First-principles data

formula & symmetry & system & method & remark & ⁶⁹Ga A-tensor eigenvalue of least magnitude [MHz] & intermediate-magnitude principal value of the ⁶⁹Ga hyperfine tensor [MHz] & ⁶⁹Ga principal hyperfine coupling constant (largest in magnitude) [MHz] \\
\hline
wurtzite GaN & No. 186 & defect pair of phosphorus at the nitrogen position and hydrogen at an interstitial site, charge 0, spin 1/2, about Cs symmetry, nucleus: Ga with 4 N at 1.95 to 1.97 Å and 1 H at 2.22 Å, 2.22 Å from the atom with the most spin, mean of 2 alike & HSE06 hybrid DFT & this charge is never the stable one; the isotropic part lacks core polarization & -32.6 & -47.8 & -49.1 \\
GaInO4Zn & No. 10 & defect pair of hafnium at the indium position and an indium-site vacancy, Ga and Zn ordered in rows, charge -1, spin 1/2, on the In site with 6 O at a mean 2.19 Å and the In site with 6 O at a mean 2.19 Å, about C1 symmetry, nucleus: Ga with 5 O at 1.87 to 2.17 Å, 4.8 Å from the atom with the most spin & HSE06 hybrid DFT & the isotropic part lacks core polarization & -2.71 & -3.31 & -3.37 \\